Simulation summary

orthorhombic Mo₃Al (Immm, No. 71) by EAM (force field) => volume per atom 16.1 Å³ per atom
rhombohedral Zr₂CN (R3̄m, No. 166), Ta-for-Zr substitution, 1 in every 14 substituted by GGA-PBEsol => electronic density of states near the Fermi level (within about 0.4 eV) 0.257 states/eV per atom
MgZn₂O₃, (010) surface slab, ~15 Å thick ({110} of the parent cubic lattice), outermost Zn replaced by Co by r²SCAN => largest single-site spin moment (m_max) 2.378 μB
monoclinic Hf₂ZrS₆ (C2/m, No. 12), free-standing 2D crystal, 2L by PBE+D3(BJ) => directionally averaged hole effective mass (harmonic mean) 0.261 m_e